{"compound": "•As≡Ga3 dangling bond with an added Cl, near the interface of HfO₂ on GaAs(110)", "system": "1.1 Å into GaAs from interface 2, the lower-side (110) GaAs–HfO₂ interface", "method": "HSE06", "remark": "one site in one model; shallow levels aren't counted; a lower structure may be missing; the passivant doesn't stay bonded at the defect; the defect moves or rebonds away from this site; its depth differs with its charge", "energetically favoured charge state with EF at the top of the GaAs valence band [e]": -1, "q (EF at GaAs CBM) [e]": -2}
{"compound": "H interstitial near the interface of pseudomorphic Al₀.₂₅Ga₀.₇₅As with GaAs(001)", "system": "2.8 Å into the Al0.25Ga0.75As from interface 1, bonded to 1 As + 1 Ga at charge +1, bonded to 1 Al at charge -1", "method": "r2SCAN", "remark": "one site in one model; shallow levels aren't counted; its depth differs with its charge", "energetically favoured charge state with EF at the top of the GaAs valence band [e]": 1, "q (EF at GaAs CBM) [e]": -1}
{"compound": "As vacancy near the interface of pseudomorphic In₀.₅Ga₀.₅P on GaAs(001)", "system": "2.1 Å from interface 1 on the GaAs side, site with 4 Ga neighbors", "method": "HSE06", "remark": "one site in one model; shallow levels aren't counted; the defect moves or rebonds away from this site", "energetically favoured charge state with EF at the top of the GaAs valence band [e]": 1, "q (EF at GaAs CBM) [e]": -3}
{"compound": "a regular As-As bond near the interface of Al2O3 on As-terminated GaAs(001)", "system": "1.5 Å into the GaAs from interface 2, the lower As-terminated (001) face of GaAs against Al2O3, at a site bonded to 1 Al + 1 As + 2 Ga", "method": "TASK", "remark": "one site in one model; shallow levels aren't counted; a lower state of another sort isn't counted; a charge may be bound only by the small cell", "energetically favoured charge state with EF at the top of the GaAs valence band [e]": 0.00, "q (EF at GaAs CBM) [e]": -1}